Computed values

Crystal & Symmetry & System & Functional & Result \\
\hline
iridium platinum silicide (IrPtSi2) & P21/m & - & PW91 & mean density of states in a window of roughly ±0.2 eV centred on EF 0.136 states/eV per atom \\
ruthenium nickel germanide (RuNiGe2) & P21 & (100) surface plane, d_slab = 9.5 Å & DFT-LDA & mean density of states in a window of roughly ±0.2 eV centred on EF 0.566 states/eV per atom \\
Ge3Si2C & Imm2 & (100) surface, 5.5 Å film & DFT-LDA & mean density of states in a window of roughly ±0.2 eV centred on EF 0.390 states/eV per atom \\
rocksalt aluminum arsenide & Fm-3m & - & DFT (PBEsol) & mean density of states in a window of roughly ±0.2 eV centred on EF 0.395 states/eV per atom; mean Fermi speed 7.486 10⁵ m/s \\
AgCuAl intermetallic & P3m1 & (11-20) surface plane, d_slab = 7.0 Å & RPBE & mean density of states in a window of roughly ±0.2 eV centred on EF 0.274 states/eV per atom \\
nickel telluride (Ni3Te2) & P21/m & (010) surface plane, d_slab = 11.5 Å & WC & mean density of states in a window of roughly ±0.2 eV centred on EF 0.970 states/eV per atom \\
rutile WO2 & P42/mnm & (100) surface, 7.5 Å film & AM05 & mean density of states in a window of roughly ±0.2 eV centred on EF 0.352 states/eV per atom \\
zirconium copper silicide (ZrCuSi2) & P4/nmm & (100) surface plane, d_slab = 5.5 Å & AM05 & mean density of states in a window of roughly ±0.2 eV centred on EF 0.557 states/eV per atom \\
rocksalt titanium carbide & Fm-3m & - & DFT (PBEsol) & mean density of states in a window of roughly ±0.2 eV centred on EF 0.150 states/eV per atom; mean Fermi speed 5.642 10⁵ m/s \\
epsilon-Ag3Sn & Pmmn & - & RPBE & mean density of states in a window of roughly ±0.2 eV centred on EF 0.273 states/eV per atom \\
Cu3SbSe4 & I-42m & (100) surface plane, d_slab = 14.3 Å & r2SCAN meta-GGA & mean density of states in a window of roughly ±0.2 eV centred on EF 0.539 states/eV per atom \\
ordered Ta0.5Nb0.5 & Cmme & (010) surface plane, d_slab = 4.7 Å & PW91 & mean density of states in a window of roughly ±0.2 eV centred on EF 1.423 states/eV per atom \\
FeB-type TiSi & Pnma & (100) surface, 9.8 Å film & DFT (PBE) & mean density of states in a window of roughly ±0.2 eV centred on EF 0.576 states/eV per atom \\
L12 Fe3Pt & - & (111) surface plane, d_slab = 6.5 Å & vdW-DF-cx & mean density of states in a window of roughly ±0.2 eV centred on EF 1.286 states/eV per atom; spin polarization near the Fermi level -76.73 %; largest on-site spin moment 2.943 μ_B \\
hafnium iron germanide (HfFeGe) & P-62m & - & DFT (PBEsol) & mean density of states in a window of roughly ±0.2 eV centred on EF 0.596 states/eV per atom \\
ruthenium (Ru) & - & slab model of the (10-10) surface, about 7 Å thick, with iridium in place of the outermost ruthenium & DFT (PBE) & mean density of states in a window of roughly ±0.2 eV centred on EF 1.036 states/eV per atom \\